DFT results

r2SCAN+rVV10//rev-vdW-DF2 gives MoCp2Cl2 adsorbed on Mo(110) precovered with 14.3 Zn per nm² (surface cell area 1.75 nm²) (remark: the same calculation in rev-vdW-DF2 missed its lab check on clean surfaces; an adsorbed state may be short-lived; it may split as it lands; the clean surface was searched harder than the layer; it binds differently on the clean surface) a change in adsorption energy from the clean surface (positive if weaker) of 2.09 eV.